DFT (PBEsol) gives wurtzite-structure ZnO with 8.33% cation-site occupancy by scandium and 4.17% charge-compensating metal-site vacancies (no applied stress, one quasirandom Zn₄₂Sc₄O₄₈ supercell, single-domain homogeneous reversal by way of the h-BN-type structure) (remark: not checked against measurements) a polarization switching barrier of 66.4 meV per formula unit and an E_reversed − E_initial (dopants fixed in place) of -4.9 meV per formula unit. HSE06 on r2SCAN geometries gives a Zn atom (with a share of the trapped electrons; neighbours O at 1.94, 2.12 and 2.13 Å; nearest metal Ga at 2.39 Å; 4.01 Å from the defect) at interstitial H (charge -1; as a hydroxyl; nearest metals Ga at 2.5 Å, Zn at 2.5 Å, Ga at 2.5 Å, Ga at 2.7 Å and Ga at 2.8 Å) in amorphous gallium-zinc oxide (2:1 Ga:Zn) (remark: such values missed their lab check; a learned potential made the glass; metals trap two of the electrons; the sign means little, as η is near 1) a nuclear quadrupole coupling constant C_Q of ⁶⁷Zn of -23.2 MHz and a η (EFG) of 0.93. DFT (r2SCAN) gives an O atom (bonded to 1 Ga and 3 Zn; 3.93 Å from the defect) at interstitial H (charge -1; as a hydroxyl; nearest metals Zn at 2.4 Å, Zn at 2.5 Å, Ga at 2.6 Å, Zn at 2.7 Å and Ga at 3.2 Å) in amorphous gallium-zinc oxide (1:2 Ga:Zn) (remark: such values missed their lab check; a learned potential made the glass; the structure isn't a minimum in HSE06; metals trap two of the electrons, and in HSE06 such forms are almost never as stable as charge +1; includes a lasting rearrangement of the glass) a ¹⁷O quadrupole coupling C_Q (eQV_zz/h) of -2.88 MHz and a η (EFG) of 0.54. r2SCAN molecular dynamics predicts that one impact of a neutral 35 eV Ar atom on uncovered TiN(100) substrate (incidence angle 0°, b = 1.08 Å from the topmost N and b = 1.12 Å from Ti 0.2 Å below the top, T_slab = 0 K, depth below the uppermost host atom, negative above) (remark: one trajectory, not a mean) has a distance of the incident particle from the nearest target atom 1 fs into the simulation of 4.07 Å, a distance of the incident particle from the nearest target atom 6 fs into the simulation of 3.44 Å, a distance of the incident particle from the nearest target atom 11 fs into the simulation of 2.84 Å, a distance of the incident particle from the nearest target atom 16 fs into the simulation of 2.27 Å, a distance of the incident particle from the nearest target atom 21.4 fs into the simulation of 1.83 Å and a distance of the incident particle from the nearest target atom 26.6 fs into the simulation of 1.60 Å. HISS gives self-trapped holes (a peroxide at charge +2) in amorphous In-Ga-Zn oxide (In:Ga:Zn = 1:4:1) (Fermi level at the conduction band minimum, against the perfect film) (remark: a learned potential made the glass; not checked against measurements, and a related check on crystals missed) a standard deviation of the site-resolved formation energy at the valence band maximum (q = +2) of 0.46 eV. transition-state theory with Eckart tunneling on PW6B95-D3(BJ)//ωB97X-D3(BJ) predicts that the ligand-exchange channel of the gas-phase Ti(CH₃)Cl₃ + SiH₃N(CH₃)₂ reaction leading to Ti(N(CH₃)₂)(CH₃)Cl₂ + SiH₃Cl (remark: not checked against measurements) has a log10(k_∞/cm³ molecule⁻¹ s⁻¹) at 100 °C of -20.6, a log10(k_∞/cm³ molecule⁻¹ s⁻¹) at 200 °C of -19.6, a log10(k_∞/cm³ molecule⁻¹ s⁻¹) at 300 °C of -19.0 and a log10(k_∞/cm³ molecule⁻¹ s⁻¹) at 400 °C of -18.5. r2SCAN on r2SCAN+rVV10 geometries predicts that a surface N atom (bonded to H and Si, and to Si of the adsorbate; donating an H bond to N; level with the adsorbate-free surface's top heavy atom) beside the adsorbed product of the step N-SiCl3* + N2H4 → N-SiCl2(NHNH2)* + HCl (earlier: SiCl4 binds at N-H and loses Cl as HCl) on NH₂- and NH-covered beta-phase Si₃N₄(0001) (6.0 and 6.0 per nm², respectively) (coverage 0.67 × 10¹⁴ cm⁻²) (remark: the product may have lower forms) has a ground-state partial charge on N from Bader analysis of -2.04 e and a final-state partial charge on N from Bader analysis, including the charge of the core hole of -1.60 e. DFT (r2SCAN) predicts that cleavage along the (0001) plane of hexagonal vanadium aluminum carbide (V₂AlC) (P6₃/mmc, hexagonal) (MAX-phase structure) (remark: this method missed its lab check; r2SCAN probably overstates the clean faces' magnetism; leaves out plastic flow and lattice trapping) has a K_Ic (Griffith) of 1.31 MPa m^0.5. r2SCAN on HSE06 geometries gives a C–Ca defect pair (CO–CaZr) in monoclinic O₂Zr (charge -1, spin 1/2, on the O site with 3 Zr at a mean 2.09 Å, about C1 symmetry, nucleus: Ca with 6 O at 2.21 to 2.42 Å, part of the defect, 2.99 Å from the atom with the most spin) a quadrupole coupling constant e²qQ/h of ⁴³Ca of -3.75 MHz and a spin density integrated over the atom's Voronoi cell of -0.001 electrons. hybrid DFT (HSE06) predicts that substitutional Pt on the Al site (PtAl) in sapphire (Al₂O₃) (net magnetization 2 μB (q = -1), 1 μB (q = -2)) (remark: one charge is never the lowest (negative U); from an extrapolated curve; such barriers missed their lab check, and real ones can be far lower) has a classical activation energy for electron capture at charge -1, from the CC diagram of 0.02 eV and a classical hole capture barrier at charge -2 from the configuration coordinate diagram of 2.14 eV. PBEsol on r2SCAN+rVV10 geometries predicts that perovskite-type BaZrO₃ with 2 Nb on the Zr sublattice and 1 vacancy on the Ba sublattice per 8 formula units (zero-stress geometry in R3̄m, lowest-energy atomic arrangement found, axes chosen so that a_pc ≤ b_pc ≤ c_pc) (remark: not checked against measurements) has an avg. Nb Born effective charge (BEC, aa component) of 7.53 e, a mean Nb BEC along b of 7.53 e, an average Born effective charge of Nb along the c axis of 7.53 e, an avg. O Born effective charge (BEC, aa component) of -3.03 e, a mean O BEC along b of -3.03 e and an average Born effective charge of O along the c axis of -3.03 e. r2SCAN on r2SCAN+rVV10 geometries gives WS₂ (2H polytype, P63/mmc) containing 7.7×10²⁰ F atoms per cm³ on 2.08% of its S lattice sites (bulk layered crystal, periodic neutral dopants, undoped r2SCAN+rVV10 lattice, site symmetry m, no SOC) (remark: not checked against measurements; another form is close in energy, and other methods may prefer it; one dopant per cell can't show mixed charge states) a number of free charge carriers in the host bands per impurity atom of 0.00. r2SCAN ΔSCF on r2SCAN+rVV10 geometries predicts that a Cl atom (in Cl5W; bonded to W; Cl-W 2.27 Å; one of 3 alike) of reacted WCl6 (split into Cl5W (on Hf and O) and Cl (on Hf)) on am-HfO₂ with a surface OH concentration of 6.7 per nm² (coverage 0.84 × 10¹⁴ cm⁻²) (remark: not checked against measurements; one small patch, and a learned potential made the glass; other products may be lower) has a Cl 2p3/2 binding-energy shift excluding final-state relaxation, relative to Cl bound to W in gaseous WCl₆ of -0.67 eV. harmonic transition-state theory on optB88-vdW//rev-vdW-DF2 gives the reaction Ni(CH2CHCH2)(Cp)* → Ni(cyclo[CCHCHCHCH])(CH2CHCH2)* + H* on Al/Ni-terminated NiAl(110) precovered with 3.0 (Cp) per nm² (supercell area of 1.64 nm²) (remark: the same calculation in rev-vdW-DF2 missed its lab check on clean surfaces' barriers; may be too fast, as any rise to the separated fragments isn't counted) a log10(k_f/s⁻¹) at 200 °C of -5.2, a log10(k_f/s⁻¹) at 300 °C of -2.2, a log10(k_f/s⁻¹) at 400 °C of 0.0 and a common logarithm of the reaction probability per surface collision from the gas phase at 300 °C, layer blocking not included of -13.6. rev-vdW-DF2 gives C₂H₂* dissociation to CHC* and H* on the Al/Ir-terminated IrAl(110) surface at a preadsorbed Al coverage of 15.6 nm⁻² (supercell area of 1.02 nm²) (remark: this method missed its lab check on clean surfaces' barriers) an activation energy (E_a) relative to the adsorbed reactant state of 1.75 eV, an E_a of the reverse step, with the products adsorbed apart as the reference of 0.86 eV, a transition-state energy relative to the gas-phase reactant of -0.40 eV and a TS energy shift, covered minus clean surface, gas-referenced of 0.68 eV. HSE06-D3(BJ)//r2SCAN+rVV10 predicts that the reaction Ga(CH3)2* + H* → GaCH3* + CH4(g) (elimination from an adsorbed fragment; the group's CH3 leaves with the other site's H, and its Ga atom bonds to that site) at neighbouring atoms of two dimers in one row (Si-Ga(CH3)2 and Si-H) on 2×1-reconstructed Si(001) with all other surface sites terminated by H (cell area 2.36 nm²) (remark: its k-points omit Γ, so the gap may be too wide) has a vacuum-referenced LUMO level of the slab after the step and desorption of any gaseous product of -3.11 eV. DFT (r2SCAN) gives Cd-substituted cubic BN (F-43m) ([Cd] = 5.3×10²¹ cm⁻³, 6.25% of B sites) (periodically repeated neutral dopants, lattice constants fixed at the undoped r2SCAN values, no SOC) (remark: not checked against measurements; its carriers are neither clearly free nor bound) a total magnetic moment per dopant of 0.98 Bohr magnetons, a local magnetic moment of Cd of 0.14 Bohr magnetons and a spin moment on the atoms adjacent to Cd of 0.46 Bohr magnetons. RPBE//rev-vdW-DF2 predicts that the reaction SiHCl3* → SiHCl2* + Cl* on Si-terminated NiSi2(111) precovered with 7.8 CO per nm² (1.15 nm² cell) (remark: the layer has a lower arrangement that the search missed; the surface itself rearranges; counts from the reactant's rearranged layer; the top may be too high, as its layer is in a higher form than the reactant's; the layer is metastable; the barrier may be too low, as DFT didn't follow the whole path) has a transition-state energy relative to the gas-phase reactant of 1.20 eV. HSE06 on r2SCAN geometries predicts that a Zn atom (bonded to 4 O; 2.53 Å from the defect) at an O vacancy with one H 3.4 Å away (charge -1; as H on metal; the missing O was bonded to 4 Zn; the metals nearest to the vacant site are In at 1.8 Å, Zn at 1.9 Å, Zn at 1.9 Å, Zn at 2.7 Å and Zn at 3.1 Å) in amorphous indium-zinc oxide (1:3 In:Zn) (remark: such values missed their lab check; a learned potential made the glass; it may ionize in a larger cell; metals trap two of the electrons, and in HSE06 such forms are almost never as stable as charge +1) has a nuclear quadrupole coupling constant C_Q of ⁶⁷Zn of 33.6 MHz. LAK on r2SCAN geometries predicts that a Ga atom (neighbours O at 1.84, 1.85, 1.90 and 2.28 Å; H at 1.59 Å; nearest metal Ga at 2.99 Å; 1.59 Å from the defect) at an O vacancy holding one H (charge +1; as H on metal; the missing O was bonded to 3 Ga; nearest metals Ga at 1.8 Å, Ga at 2.0 Å, Ga at 2.1 Å, Ga at 3.1 Å and Ga at 3.6 Å) in amorphous indium-gallium oxide (1:5 In:Ga) (remark: such values missed their lab check; a learned potential made the glass) has a ⁷¹Ga quadrupolar coupling constant C_Q of 7.3 MHz and a η (EFG) of 0.80. r2SCAN+rVV10 predicts that the band of the skeletal bend at Si bonded to three C and three Mo (mixed with the Mo-C stretch of CH3 bonded to Mo and Si; symmetric Mo-Si stretch of Si bonded to three C and three Mo; one mode per cell) at the reacting site after the step SiMe3(NMe2) → SiMe3* + NMe2* on bare Mo(110) surface (1.1 nm² surface cell) (remark: the product may have lower forms) has a contribution of the assigned motion to the band of 32 %. TASK on r2SCAN geometries gives Cd-site-doped CdTe (F-43m) with 4.5×10²⁰ Al atoms per cm³ (3.12% of that sublattice) (non-SOC calculation, ordered array of charge-neutral dopants, undoped r2SCAN+rVV10 cell parameters) (remark: not checked against measurements) a host-core-aligned shift of the valence band maximum (VBM) with doping of -0.063 eV, a valence-band-edge spectral weight after doping of 97 %, a percentage contribution of aluminum to the valence band maximum (VBM) of 0.1 %, a ΔE_CBM (doped minus undoped, host cores aligned) of -0.091 eV, an unfolded spectral weight of the conduction band minimum of 98 % and a proportion of the CBM wavefunction residing on Al of 1.9 %. r2SCAN+rVV10 predicts that the reaction O(g) → O(surface) on Si₀.₅Ge₀.₅(100) with the buckled-dimer p(2×2) reconstruction, originally bare, with an adsorbed O density of 19.6 atoms nm⁻² (1.23 nm² supercell) (remark: this method missed its lab check on metals; a rebuilt layer, which a real surface needn't reach; one random arrangement of the alloy) has an average ΔE of reaction over the coverage range from zero to the present coverage of -6.94 eV. DFT (r2SCAN) gives an In atom (bonded to 4 O and 1 H; to 5 O without the defect; 1.83 Å from the defect) at an O vacancy holding one H (charge +1; as H on metal; the missing O was bonded to 1 In and 3 Zn; nearest metals In at 1.8 Å, Zn at 2.1 Å, Zn at 2.3 Å, Zn at 3.1 Å and Zn at 3.3 Å) in amorphous indium-zinc oxide (1:1 In:Zn) (remark: not checked against measurements; a learned potential made the glass; includes a lasting rearrangement of the glass; without the cell's charged background, about 0.2 eV higher per unit of positive charge; with the core hole its sign may differ) an initial-state contribution to the In 1s binding energy shift from the average over In atoms in the defect-free film of 0.57 eV and an initial-state In 1s core-level binding energy shift relative to the same atom in the defect-free structure of 0.62 eV.